DFT results

[r2SCAN+rVV10] MnSe [#129], Bi substituting for Mn, substituted fraction x = 1/16: electronic density of states near the Fermi level (within about 0.4 eV) = 0.091 states/eV per atom, spin polarization around the Fermi energy = -82.07 %, M_tot per cell = 4 μB, largest local magnetic moment (spin contribution) = 4.126 μB
[HSE06] tetragonal CeC2(110) [#139], film thickness 13.1 Å: theoretical band gap = 0.0 eV; vs measured: bulk CeC2 (CaC2 type, I4/mmm): band gap 0 eV (metallic, no gap)
[BEEF-vdW] CaLa3InSnGe4 [#6]: heat of formation = -0.7 eV atom⁻¹
[HSE06+D3(BJ)] Mo3VS6Se2 [#6]: electronic density of states near the Fermi level (within about 0.4 eV) = 0.210 states/eV per atom